Calculated properties

Task: estimate the DD-PBE0 on HSE06 geometries result for Os incorporated on the Al sublattice in wurtzite AlN (P63mc, #186) (charge 0, spin 1/2, about Cs symmetry, nucleus: Al with 4 N at 1.86 to 1.89 Å, 3.12 Å from the atom with the most spin, mean of 2 alike) (remark: the isotropic part lacks core polarization).
Answer: isotropic ²⁷Al hyperfine coupling a -8.39 MHz and axial ²⁷Al hyperfine coupling b (A∥ = a + 2b) 0.97 MHz